Computed values

Task: estimate the GLLB-SC result for antifluorite Li2Se [Fm-3m] (-1% uniaxial strain along [111]).
Answer: computed minimum vertical band gap 5.815 eV

Q: What does GW (G₀W₀@PBE) give for antifluorite Rb2Se [Fm-3m, No. 225]?
A: The computed minimum vertical band gap is 3.608 eV.